Computed values

crystal  space group  case  functional  remark  Fermi contact hyperfine parameter a of ¹¹⁵In [MHz]  ¹¹⁵In dipolar hyperfine coupling T (A∥ = A_iso + 2T) [MHz]
bixbyite In2O3  Ia-3  substitutional Mn impurity at the In site, charge 0, spin 2, on the In site with 6 O at a mean 2.19 Å, about C2 symmetry, nucleus: In with 6 O at 2.14 to 2.25 Å, 3.39 Å from the atom with the most spin, mean of 2 alike  DD-PBE0 on HSE06 geometries  the isotropic part lacks core polarization  7.64  0.50
monoclinic InGaZnO4  P2/m  F in an interstitial position neighboring F in an interstitial position, Ga and Zn ordered in rows, charge -1, spin 1/2, about Cs symmetry, nucleus: In with 6 O at 2.15 to 2.24 Å, 4.58 Å from the atom with the most spin, mean of 2 alike  HSE06 hybrid DFT  this charge is never the stable one; the isotropic part lacks core polarization  -11.5  1.76